First-principles data

According to r2SCAN+rVV10 shifted to the HSE06 gap, C6H5NO7PbS (P-1, triclinic) has a refractive index at long wavelengths of 1.95, an electronic permittivity of 3.79, a refractive index at 589 nm of 2.08, a birefringence at long wavelengths of 0.591, a birefringence at 589 nm of 0.850 and an onset of direct absorption at 1 per μm of 2.99 eV.
According to r2SCAN shifted to the HSE06 gap + spin-orbit coupling, Ba2 Bi1 Nb1 O6 (R-3, rhombohedral) has a refractive index at long wavelengths of 2.30, an electronic permittivity of 5.29, a refractive index at 589 nm of 2.43, a birefringence at long wavelengths of 0.020, a birefringence at 589 nm of 0.012 and a Abbe number of 11.